Calculated properties

r2SCAN+rVV10 predicts that the etch step CF4(g) → CF3 (near the surface, with no covalent bond to it) + F (on 3 Co) (CF4 breaking its C-F bond) on clean (0001) surface of cobalt (0.84 nm² surface cell) has a F-C distance at the transition state (a bond that the reaction breaks) of 1.89 Å and a lower bound on the transition state's imaginary frequency of 431 cm-1.
r2SCAN+rVV10 predicts that the etch step CHF3(g) → CHF (on 1 Ni) + 2 F (each on 1 Al) (CHF3 breaking its C-F bond) on bare NiAl(110) (0.92 nm² cell) (remark: its electronic state is in doubt) has a F-C distance at the transition state (a bond that the reaction breaks) of 2.33 Å and a lower bound on the transition state's imaginary frequency of 249 cm-1.